{"formula": "trigonal GaInP2", "sg": "P3m1", "case": "+2% uniaxial strain along [11-20]", "xc": "GGA-PBEsol", "strain averaged over the two transverse directions [%]": -0.501}
{"formula": "δ-tungsten mononitride", "sg": "P-6m2", "case": "-1.6% uniaxial strain along [1-100]", "xc": "AM05", "N(E) within ~0.2 eV of E_F [states/eV per atom]": 0.515, "Fermi velocity averaged over the Fermi surface [10⁵ m/s]": 7.076}
{"formula": "C15 CaPd2", "sg": "Fd-3m", "case": "at 3 GPa", "xc": "GGA-PBE", "remark": "without LO-TO splitting", "highest optical phonon frequency at Γ [cm-1]": 256}
{"formula": "trigonal Hf3S8V", "sg": "P-3m1", "case": "+2% biaxial strain in the (0001) plane", "xc": "MS2", "calculated E_gap [eV]": 0.00}
{"formula": "TlSe-type thallium indium ditelluride", "case": "+2% biaxial strain in the (110) plane", "xc": "DFT-LDA", "ε_⊥ (normal to the (110) plane) [%]": -1.498}
{"formula": "tetragonal HfO6Pb2Sn", "sg": "P4/mmm", "xc": "GGA-PBE", "volume per atom [Å3/atom]": 14.2}
{"formula": "trigonal AlGaInN3", "sg": "P3m1", "xc": "GGA-PBE", "elastic Debye temperature θ_D [K]": 545.6}
{"formula": "trigonal AlBNP", "sg": "P3m1", "xc": "rev-vdW-DF2", "E_form [eV atom⁻¹]": -0.08}
{"formula": "monoclinic HfO4V", "sg": "P21/c", "xc": "MACE-MPA-0 (machine-learned potential)", "remark": "without LO-TO splitting", "highest optical phonon frequency at Γ [cm-1]": 768}
{"formula": "hexagonal Hf3Pt", "sg": "P63/mmc", "case": "at 5 GPa", "xc": "rSCAN", "volume per atom [Å3/atom]": 18.9}
{"formula": "Y2ScAlO6", "sg": "P-6m2", "case": "at 6 GPa", "xc": "WC", "CBM effective mass [m_0]": 0.86}
{"formula": "orthorhombic N5Sc4Y", "sg": "Immm", "xc": "DFT-LDA", "remark": "doubtful: it includes the strain energy of another functional's geometry", "E_form [eV atom⁻¹]": -2.30}